Relaxed structures from a DFT study of interstitial H in amorphous In-Ga-Zn oxide (In:Ga:Zn = 2:1:1)

They can include metastable forms and reference structures, such as a clean host or a free molecule. Learned potentials proposed many of the starting structures, and made any amorphous part.

A periodic cell (Ga18HIn36O99Zn18, charge -1), relaxed in r2SCAN:
172
Lattice="12.9428 0 0 0 12.9428 0 0 0 12.9428" pbc="T T T"
O 4.516 3.136 0.017
O 9.143 4.121 0.097
O 1.856 2.66 0.258
O 6.855 8.929 0.267
In 12.391 9.329 0.52
O 10.149 0.971 0.592
O 9.91 8.621 0.577
O 2.374 12.607 0.597
Zn 5.336 10.163 0.71
Zn 8.456 9.9 0.845
In 3.646 1.332 0.889
O 12.258 2.962 0.888
In 1.523 6.229 0.904
Zn 6.954 7.159 0.882
In 4.958 4.896 1.122
O 3.563 9.514 1.187
O 11.271 11.248 1.238
O 6.098 11.778 1.39
Zn 2.621 11.169 1.842
Ga 8.731 4.578 1.887
Zn 9.405 12.347 1.87
In 7.086 2.046 2.041
Ga 0.911 2.874 1.968
O 10.733 5.237 2.023
O 5.446 6.835 2.079
O 12.311 7.841 2.059
O 0.817 10.331 2.062
In 10.849 2.075 2.171
O 6.762 4.2 2.23
O 8.283 6.409 2.178
In 10.247 7.314 2.208
O 0.954 4.726 2.294
O 5.077 1.746 2.441
O 9.029 2.934 2.733
O 3.667 4.735 2.746
Ga 12.377 11.553 2.671
O 2.356 2.014 2.824
O 2.246 7.076 2.814
O 8.475 10.613 2.751
O 7.847 0.287 2.9
In 4.122 8.224 2.945
Ga 6.781 11.533 3.061
O 0.381 0.028 3.278
Zn 12.103 4.689 3.319
In 0.928 8.666 3.274
O 10.606 0.323 3.37
O 5.476 9.854 3.423
O 3.169 12.133 3.432
O 12.41 2.742 3.493
Ga 2.063 5.352 3.665
In 6.442 5.835 3.688
In 4.182 3.063 3.818
Ga 2.073 0.544 3.959
O 11.675 10.457 3.973
O 10.09 7.783 4.272
In 9.646 10.044 4.444
O 2.846 9.234 4.539
In 8.898 0.903 4.618
O 0.167 5.734 4.625
O 5.048 7.184 4.701
O 6.128 12.071 4.758
In 12.161 0.966 4.858
Zn 6.187 8.733 4.92
In 4.169 10.979 4.865
O 5.443 4.423 5.038
O 2.63 4.402 5.121
Zn 11.748 7.278 5.067
O 7.29 2.228 5.175
O 7.899 5.535 5.217
O 0.278 8.585 5.188
Zn 5.819 0.953 5.443
O 4.058 1.757 5.412
O 7.95 9.224 5.363
O 1.268 1.242 5.549
O 8.944 11.902 5.564
Zn 8.682 7.328 5.673
Ga 12.518 10.316 5.731
O 10.425 1.744 5.774
Ga 7.058 3.938 5.869
O 12.34 12.16 6.108
In 4.099 5.793 6.185
Ga 2.112 8.714 6.253
O 3.127 12.09 6.306
O 2.165 6.824 6.421
O 10.864 9.711 6.414
O 5.453 9.909 6.371
In 2.443 2.764 6.509
Ga 0.585 5.798 6.489
In 7.209 11.078 6.558
O 11.975 6.727 6.917
O 1.129 10.196 6.895
Zn 1.217 12.374 6.865
Zn 10.269 11.474 7.018
O 5.983 12.936 7.321
O 0.858 4.26 7.517
O 5.25 6.925 7.546
O 8.414 7.623 7.546
Ga 10.018 1.668 7.555
O 3.659 4.217 7.631
Ga 4.091 12.891 7.627
O 6.779 4.211 7.694
Zn 11.47 8.373 7.76
Ga 5.078 8.772 7.823
O 3.265 8.988 7.791
O 8.206 1.74 7.994
O 2.938 1.393 8.069
O 8.649 10.753 8.165
O 10.429 12.941 8.19
O 10.434 3.262 8.306
In 7.084 6.265 8.323
H 12.434 9.633 8.461
Zn 5.115 3.488 8.653
Ga 6.878 0.787 8.815
Ga 8.571 8.997 8.846
O 12.922 1.732 8.864
Zn 8.493 3.517 8.863
Zn 2.249 4.779 8.861
O 6.479 9.203 8.928
In 2.226 10.405 8.944
O 4.011 11.634 8.945
O 0.965 12.214 8.91
In 12.258 3.729 9.155
O 8.774 5.384 9.328
O 10.335 8.244 9.303
Ga 1.711 1.264 9.441
O 5.491 1.777 9.476
Zn 10.428 6.286 9.485
In 11.938 0.063 9.618
O 12.262 5.772 9.622
Zn 9.136 12.084 9.737
O 1.353 8.779 10.158
O 7.372 12.703 10.249
O 1.494 3.165 10.323
O 6.582 6.718 10.306
In 12.366 9.789 10.263
O 2.472 5.871 10.36
O 10.882 11.246 10.414
O 4.71 4.18 10.496
O 7.784 3.262 10.75
O 10.099 0.695 10.781
O 8.49 9.043 10.798
In 0.615 6.868 10.868
In 4.243 12.274 10.871
O 2.451 0.618 10.971
In 6.383 9.008 11.03
In 4.646 6.227 11.055
O 11.329 3.358 11.215
O 2.634 10.942 11.179
O 4.426 8.245 11.29
In 7.974 5.322 11.36
In 5.905 2.49 11.477
Ga 9.908 8.18 11.633
O 11.772 8.332 11.628
O 12.767 0.381 11.682
In 2.876 3.925 11.724
O 9.843 6.326 11.701
O 5.629 10.88 11.737
In 9.303 2.209 11.942
In 0.13 2.415 11.96
Ga 1.41 12.238 11.976
In 2.746 9.105 12.06
O 0.132 10.789 12.075
O 5.039 0.638 12.229
In 10.866 12.269 12.343
O 0.197 5.444 12.428
In 6.95 12.477 12.45
O 6.335 5.683 12.648
In 11.167 4.874 12.746
O 1.229 8.005 12.845
O 7.406 1.64 12.923
O 3.336 5.684 12.878
O 8.81 11.612 12.936

A periodic cell (Ga18HIn36O99Zn18, charge -1), relaxed in HSE06:
172
Lattice="12.9428 0 0 0 12.9428 0 0 0 12.9428" pbc="T T T"
O 4.529 3.127 0.002
O 8.795 11.624 0.009
O 9.161 4.112 0.089
O 1.862 2.656 0.236
O 6.841 8.924 0.265
In 12.428 9.34 0.523
O 10.135 0.981 0.602
O 9.816 8.583 0.631
O 2.406 12.596 0.577
Zn 5.336 10.16 0.713
In 3.653 1.333 0.868
O 12.271 2.936 0.878
In 1.541 6.215 0.884
Zn 6.956 7.156 0.896
Zn 8.421 9.92 0.877
In 4.968 4.886 1.111
O 3.562 9.509 1.19
O 11.288 11.242 1.214
O 6.107 11.773 1.391
Zn 2.619 11.169 1.843
Ga 0.916 2.873 1.945
Ga 8.735 4.579 1.871
Zn 9.385 12.372 1.88
In 7.085 2.052 2.028
O 10.747 5.247 2.003
O 5.441 6.821 2.083
O 12.294 7.882 2.063
O 0.818 10.328 2.083
In 10.847 2.087 2.166
O 6.759 4.192 2.218
O 8.285 6.39 2.193
In 10.248 7.304 2.23
O 0.97 4.723 2.277
O 5.076 1.754 2.416
O 9.03 2.944 2.712
O 3.678 4.715 2.732
Ga 12.366 11.543 2.666
O 2.354 2.008 2.797
O 2.257 7.068 2.796
O 8.466 10.642 2.775
O 7.829 0.314 2.919
In 4.132 8.217 2.947
Ga 6.776 11.559 3.068
O 0.355 0.036 3.248
Zn 12.117 4.688 3.307
In 0.944 8.647 3.256
O 10.586 0.352 3.369
O 5.458 9.857 3.427
O 3.14 12.127 3.445
O 12.402 2.744 3.479
Ga 2.079 5.343 3.646
In 6.44 5.821 3.679
In 4.192 3.055 3.801
Ga 2.043 0.548 3.924
O 11.636 10.488 3.976
O 10.097 7.784 4.28
O 2.861 9.226 4.541
In 9.634 10.047 4.454
In 8.901 0.903 4.629
O 0.172 5.74 4.613
O 5.063 7.174 4.688
In 12.164 0.973 4.844
O 6.115 12.068 4.762
Zn 6.173 8.748 4.922
In 4.162 10.982 4.86
O 5.448 4.421 5.025
O 2.635 4.415 5.114
Zn 11.769 7.294 5.069
O 7.31 2.227 5.205
O 7.893 5.536 5.204
O 0.283 8.62 5.153
O 4.084 1.787 5.408
O 7.95 9.219 5.362
Zn 5.831 0.956 5.463
O 1.277 1.269 5.512
O 8.925 11.904 5.578
Zn 8.68 7.323 5.68
Ga 12.518 10.336 5.714
O 10.433 1.713 5.786
Ga 7.06 3.946 5.862
O 12.387 12.175 6.071
In 4.104 5.795 6.175
Ga 2.118 8.719 6.25
O 3.139 12.087 6.305
O 2.178 6.832 6.399
O 10.878 9.734 6.414
O 5.455 9.914 6.382
In 2.468 2.762 6.487
Ga 0.607 5.796 6.474
In 7.202 11.071 6.56
O 12.025 6.758 6.914
O 1.119 10.177 6.904
Zn 1.233 12.372 6.859
Zn 10.237 11.463 7.04
O 5.978 12.93 7.335
O 0.857 4.265 7.514
O 5.256 6.928 7.524
Ga 10.028 1.657 7.566
O 3.663 4.216 7.617
O 8.402 7.619 7.557
Ga 4.086 12.877 7.637
O 6.792 4.225 7.686
Zn 11.507 8.399 7.753
Ga 5.071 8.768 7.827
O 3.26 8.995 7.8
O 8.223 1.728 8.019
O 2.925 1.384 8.051
O 8.626 10.745 8.174
O 10.455 12.933 8.203
O 10.443 3.258 8.295
In 7.077 6.269 8.328
H 12.424 9.744 8.492
Zn 5.128 3.509 8.649
Ga 6.878 0.788 8.819
O 12.913 1.739 8.927
Zn 8.507 3.523 8.864
Zn 2.255 4.741 8.867
Ga 8.58 8.987 8.853
O 6.464 9.181 8.945
In 2.197 10.393 8.948
O 0.966 12.224 8.901
O 3.983 11.636 8.957
In 12.247 3.736 9.153
O 8.771 5.393 9.336
O 10.358 8.271 9.277
Ga 1.713 1.25 9.434
O 5.506 1.795 9.468
Zn 10.419 6.324 9.512
In 11.949 0.053 9.64
O 12.254 5.769 9.634
Zn 9.145 12.103 9.749
O 1.31 8.76 10.156
O 1.53 3.156 10.326
O 6.557 6.687 10.299
In 12.318 9.765 10.288
O 7.379 12.713 10.254
O 2.479 5.865 10.353
O 4.71 4.181 10.498
O 10.882 11.267 10.452
O 10.106 0.716 10.799
O 7.784 3.264 10.762
O 8.478 8.986 10.799
In 0.633 6.846 10.851
In 4.227 12.247 10.882
O 2.44 0.587 10.96
In 6.373 9.003 11.034
In 4.638 6.218 11.057
O 11.363 3.365 11.214
O 2.635 10.911 11.17
In 7.964 5.32 11.349
O 4.425 8.228 11.315
In 5.907 2.48 11.463
O 12.766 0.37 11.7
In 2.896 3.906 11.718
O 9.83 6.318 11.705
Ga 9.866 8.17 11.718
O 11.716 8.365 11.683
O 5.632 10.878 11.733
In 0.14 2.4 11.944
In 9.287 2.207 11.955
Ga 1.411 12.222 11.974
In 2.747 9.092 12.062
O 0.162 10.767 12.066
O 5.036 0.632 12.203
O 0.184 5.476 12.432
In 10.848 12.291 12.358
In 6.939 12.475 12.445
In 11.171 4.872 12.729
O 6.349 5.683 12.652
O 1.24 7.996 12.845
O 7.394 1.633 12.92
O 3.341 5.656 12.871
